DFT results

DFT (PBEsol) predicts that Fe<sub>4</sub>GdSc (space group F-43m) has a magnetic moment of 2.09 μB/atom. DFT (PBE) predicts that Fe<sub>3</sub>NiPdPt (space group Amm2) (uniaxially strained by -1.6% along [100]) has a magnetic moment of 1.64 μB/atom. DFT (PBEsol) predicts that B<sub>2</sub>Co<sub>3</sub>Ni (space group Fmm2) has a magnetic moment of 0.44 μB/atom. PBE+U gives Gd<sub>6</sub>GeZn<sub>23</sub> (space group Fm-3m) a magnetic moment of 1.46 μB/atom. PBE+U gives Co<sub>2</sub>O<sub>13</sub>V<sub>4</sub> (space group C2/m) a magnetic moment of 0.00 μB/atom. DFT (PBEsol) predicts that C<sub>3</sub>Cr<sub>4</sub>N (space group Pm-3m) (lattice parameters set to Nb<sub>4</sub>C<sub>3</sub>N values) has a magnetic moment of 1.03 μB/atom. PBE+U gives AgF<sub>6</sub>NiRh (space group P4<sub>2</sub>nm) a magnetic moment of 0.22 μB/atom. DFT (PBEsol) predicts that FeIr3Sn4 (space group R3) (+0.8% biaxial strain in the (0001) plane) (remark: not the ground state) has a magnetic moment of 0.17 μB/atom. DFT (r2SCAN) gives B<sub>2</sub>Co<sub>3</sub>Hf<sub>2</sub>Pt<sub>3</sub> (space group P4mm) (lattice parameters set to Hf<sub>2</sub>Rh<sub>3</sub>Pt<sub>3</sub>B<sub>2</sub> values) a magnetic moment of 0.40 μB/atom. PBEsol+U predicts that CaCeFe<sub>2</sub>O<sub>6</sub> (space group R32) (at a pressure of 2 GPa) has a magnetic moment of 1.00 μB/atom. DFT (PBEsol) gives Co<sub>3</sub>FeGeNi<sub>3</sub> (space group P4mm) (ε = -3.6% along [100], all other strain components zero) a magnetic moment of 0.88 μB/atom. r2SCAN+D3(BJ) gives CuF<sub>2</sub> (space group Pbca) (ε = +1% along [100], all other strain components zero) a magnetic moment of 0.00 μB/atom. revPBE predicts that Ni3Fe (space group C2/m) (+0.5% biaxial strain in the (001) plane) has a magnetic moment of 1.18 μB/atom. When unstrained Fe0.25Ni0.75 (Pm-3m) is measured, the saturation moment per atom is 1.22 μB (single crystal, 300 K, atomically ordered, volume magnetization). DFT (PBE) predicts that O<sub>2</sub>PbSV (space group P4/mmm) has a magnetic moment of 0.20 μB/atom. DFT (PBE) gives KO<sub>6</sub>TaTi<sub>2</sub> (space group P4mm) (lattice parameters set to KSc<sub>2</sub>TaO<sub>6</sub> values) a magnetic moment of 0.15 μB/atom. revPBE predicts that FeHfO<sub>6</sub>Sr<sub>2</sub> (space group Fm-3m) (FM ordering) has a magnetic moment of 0.20 μB/atom.